DFT results

Calculations on tetragonal AuLaTe in P4/nmm, tetragonal with r2SCAN+rVV10 yield a ħω_p of 0.52 eV, a root mean square (RMS) electron velocity on the Fermi surface of 2.83 ×10⁵ m/s, an interconnect figure of merit ρλ of 568 ×10⁻¹⁶ Ω m², an ωp,min of 0.32 eV, a maximum plasma frequency of 0.60 eV and a ρλ along the most favorable axis of 471 ×10⁻¹⁶ Ω m².
Calculations on hexagonal Co5Th in P6/mmm, hexagonal with DFT (r2SCAN) yield a ħω_p of 3.38 eV, a root mean square (RMS) electron velocity on the Fermi surface of 2.75 ×10⁵ m/s, an interconnect figure of merit ρλ of 15.3 ×10⁻¹⁶ Ω m², an ωp,min of 3.08 eV, a maximum plasma frequency of 3.89 eV and a ρλ along the most favorable axis of 12.3 ×10⁻¹⁶ Ω m².
With DFT (r2SCAN), we obtain for orthorhombic CuIr2Gd2 in Immm, orthorhombic a ħω_p of 3.91 eV, a root mean square (RMS) electron velocity on the Fermi surface of 4.66 ×10⁵ m/s, an interconnect figure of merit ρλ of 16.5 ×10⁻¹⁶ Ω m², an ωp,min of 3.81 eV, a maximum plasma frequency of 4.07 eV and a ρλ along the most favorable axis of 14.5 ×10⁻¹⁶ Ω m².
With DFT (r2SCAN), we obtain for La3CO2 in P-3m1 a ħω_p of 3.66 eV, a root mean square (RMS) electron velocity on the Fermi surface of 6.42 ×10⁵ m/s, an interconnect figure of merit ρλ of 23.8 ×10⁻¹⁶ Ω m², an ωp,min of 3.00 eV, a maximum plasma frequency of 3.94 eV and a ρλ along the most favorable axis of 20.4 ×10⁻¹⁶ Ω m².
Calculations on La2Mn3RhP4 in P-4m2 with DFT (r2SCAN) yield a ħω_p of 1.75 eV, a root mean square (RMS) electron velocity on the Fermi surface of 2.06 ×10⁵ m/s, an interconnect figure of merit ρλ of 36.1 ×10⁻¹⁶ Ω m², an ωp,min of 1.10 eV, a maximum plasma frequency of 2.00 eV and a ρλ along the most favorable axis of 28.2 ×10⁻¹⁶ Ω m².
Calculations on hexagonal Pd8LaCaB2 in P6/mmm, hexagonal with DFT (r2SCAN) yield a ħω_p of 4.08 eV, a root mean square (RMS) electron velocity on the Fermi surface of 5.69 ×10⁵ m/s, an interconnect figure of merit ρλ of 17.8 ×10⁻¹⁶ Ω m², an ωp,min of 3.57 eV, a maximum plasma frequency of 4.93 eV and a ρλ along the most favorable axis of 13.0 ×10⁻¹⁶ Ω m².
Calculations on tetragonal Zn2Pd2Ba in I4/mmm, tetragonal with DFT (r2SCAN) yield a ħω_p of 4.57 eV, a root mean square (RMS) electron velocity on the Fermi surface of 7.25 ×10⁵ m/s, an interconnect figure of merit ρλ of 18.1 ×10⁻¹⁶ Ω m², an ωp,min of 3.20 eV, a maximum plasma frequency of 5.12 eV and a ρλ along the most favorable axis of 14.8 ×10⁻¹⁶ Ω m².
With DFT (r2SCAN), we obtain for orthorhombic Ga2RhHf in Cmcm, orthorhombic a ħω_p of 4.21 eV, a root mean square (RMS) electron velocity on the Fermi surface of 5.29 ×10⁵ m/s, an interconnect figure of merit ρλ of 16.0 ×10⁻¹⁶ Ω m², an ωp,min of 3.27 eV, a maximum plasma frequency of 4.96 eV and a ρλ along the most favorable axis of 11.3 ×10⁻¹⁶ Ω m².
With DFT (r2SCAN), we obtain for rhombohedral ZnCu2Ba in R-3m, rhombohedral a ħω_p of 5.15 eV, a root mean square (RMS) electron velocity on the Fermi surface of 6.08 ×10⁵ m/s, an interconnect figure of merit ρλ of 13.0 ×10⁻¹⁶ Ω m², an ωp,min of 3.19 eV, a maximum plasma frequency of 5.89 eV and a ρλ along the most favorable axis of 10.7 ×10⁻¹⁶ Ω m².
With DFT (r2SCAN), we obtain for Heusler AlPt2Sc a ħω_p of 6.54 eV, a root mean square (RMS) electron velocity on the Fermi surface of 7.91 ×10⁵ m/s and an interconnect figure of merit ρλ of 9.31 ×10⁻¹⁶ Ω m².
Calculations on hexagonal Ti5P3 in P6_3/mcm, hexagonal with DFT (r2SCAN) yield a ħω_p of 2.50 eV, a root mean square (RMS) electron velocity on the Fermi surface of 1.98 ×10⁵ m/s, an interconnect figure of merit ρλ of 17.9 ×10⁻¹⁶ Ω m², an ωp,min of 2.05 eV, a maximum plasma frequency of 3.21 eV and a ρλ along the most favorable axis of 11.9 ×10⁻¹⁶ Ω m².
Calculations on tetragonal ordered CoGa0.2Al0.8 in P4/mmm, tetragonal with DFT (r2SCAN) yield a ħω_p of 3.78 eV, a root mean square (RMS) electron velocity on the Fermi surface of 5.74 ×10⁵ m/s, an interconnect figure of merit ρλ of 21.5 ×10⁻¹⁶ Ω m², an ωp,min of 3.38 eV, a maximum plasma frequency of 3.97 eV and a ρλ along the most favorable axis of 19.4 ×10⁻¹⁶ Ω m².
Calculations on HfNi2As in P63/mmc with DFT (r2SCAN) yield a ħω_p of 3.57 eV, a root mean square (RMS) electron velocity on the Fermi surface of 3.19 ×10⁵ m/s, an interconnect figure of merit ρλ of 13.8 ×10⁻¹⁶ Ω m², an ωp,min of 2.75 eV, a maximum plasma frequency of 3.92 eV and a ρλ along the most favorable axis of 12.1 ×10⁻¹⁶ Ω m².
Calculations on monoclinic Ag5Cu2 in C2/m, monoclinic with DFT (r2SCAN) yield a ħω_p of 8.28 eV, a root mean square (RMS) electron velocity on the Fermi surface of 12.3 ×10⁵ m/s, an interconnect figure of merit ρλ of 9.14 ×10⁻¹⁶ Ω m², an ωp,min of 8.18 eV, a maximum plasma frequency of 8.47 eV and a ρλ along the most favorable axis of 8.87 ×10⁻¹⁶ Ω m².
Calculations on orthorhombic Pt2Rh3W3 in Pmmm, orthorhombic with DFT (r2SCAN) yield a ħω_p of 3.94 eV, a root mean square (RMS) electron velocity on the Fermi surface of 3.88 ×10⁵ m/s, an interconnect figure of merit ρλ of 14.0 ×10⁻¹⁶ Ω m², an ωp,min of 3.38 eV, a maximum plasma frequency of 4.28 eV and a ρλ along the most favorable axis of 11.9 ×10⁻¹⁶ Ω m².
Calculations on rhombohedral Fe9ZrY2 in R-3m, rhombohedral with DFT (r2SCAN) yield a ħω_p of 2.85 eV, a root mean square (RMS) electron velocity on the Fermi surface of 2.75 ×10⁵ m/s, an interconnect figure of merit ρλ of 20.5 ×10⁻¹⁶ Ω m², an ωp,min of 2.38 eV, a maximum plasma frequency of 3.06 eV and a ρλ along the most favorable axis of 18.3 ×10⁻¹⁶ Ω m².